Simulation summary

Ca4Te3S (space group P-43m) by r²SCAN+rVV10 → K_0 31 GPa
Ba2SnTe3 (space group P-3m1) by r²SCAN+rVV10 → total magnetic moment per atom 0.00 μB/atom
Bi1 Te3 Y1 (space group No. 160) by r²SCAN+rVV10 → volumetric mass density 6.55 g/cm^3, E_hull (compound itself excluded from the hull) 26 meV per atom, cohesive energy of the solid 3.83 eV atom⁻¹; vs observed: Bi1 Te3 Y1 (Bi2Te2S type, R-3m): density = 6.7 g/cm³ (X-ray density)
Ca3 Mo1 O6 (space group No. 14) by r²SCAN+rVV10 → volumetric mass density 4.10 g/cm^3, E_hull (compound itself excluded from the hull) 3 meV per atom, cohesive energy of the solid 5.96 eV atom⁻¹
Ir3 Si1 (space group No. 63) by DFT (r2SCAN) → calculated band gap 0.00 eV
Al15 Ir24 La8 Ti1 (space group No. 35) by DFT (r2SCAN) → total magnetic moment per atom 0.00 μB/atom
Cu7 O32 Ru1 V8 (space group No. 1) by HSE06+D3 → volumetric mass density 4.84 g/cm^3, E_hull (compound itself excluded from the hull) 160 meV per atom
Gd2PdGe2 (space group C2/m), (20-1) surface by DFT (r2SCAN) → surface energy γ 0.96 J/m2
ordered Mg₀.₅Cd₀.₅GeP₂ (space group No. 82) by r²SCAN+rVV10 → atomic volume 22.0 Å³ per atom
Al4 O7 Sr1 (space group No. 15), point defect N_O by r²SCAN, against HSE06's band edges → defect donor level below the conduction band edge 4.16 eV, depth of the deepest nitrogen defect level 2.55 eV, energy of the defect's acceptor level (E_VBM = 0) 2.99 eV
Hf2Zr2O (space group P4/mmm), (100) surface by r²SCAN+rVV10 → surface energy γ 1.89 J/m2
spinel ZnFe2O4 (space group Fd-3m) by r²SCAN+U → K_0 184 GPa; vs observed: bulk modulus = 178 GPa (spinel, powder, 298 K, isothermal, third-order Birch-Murnaghan fit, high-pressure X-ray diffraction)
Cs2(SH)I (space group P21/m) by r²SCAN+rVV10 → volumetric mass density 4.13 g/cm^3, E_hull (compound itself excluded from the hull) 17 meV per atom, cohesive energy of the solid 2.97 eV atom⁻¹
Ag2 Ge1 Se4 Sr1 (space group No. 23) by hybrid DFT (HSE06) → atomic volume 26.0 Å³ per atom
Au2GeTe2S (space group Cmc21), (110) surface by r²SCAN+rVV10 → surface energy γ 0.31 J/m2
C6 Hf1 Zr5 (space group No. 12) by DFT (r2SCAN) → volumetric mass density 7.54 g/cm^3, E_hull (compound itself excluded from the hull) 2 meV per atom, cohesive energy of the solid 7.72 eV atom⁻¹, Fermi-level density of states 0.13 per eV per atom